compound, case, theory, remark, average change in indium 3d binding energy from its perfect-crystal value for 4 atoms 3.2 Å from the defect center (initial-state approximation) [eV], average change in indium 3d binding energy from its perfect-crystal value for 2 atoms 3.4 Å from the defect center (initial-state approximation) [eV], "defect-induced change in the 3d binding energy of one indium atom 3.9 Å from the center of the defect (initial-state model, relative to the perfect crystal) [eV]"
bixbyite indium oxide, "Li_In, q = 0, 6-fold coordinated In site, host In–O bond lengths 2.13–2.23 Å", r2SCAN meta-GGA, "such values missed their lab check, which had only other elements", -0.26, 0.17, -0.19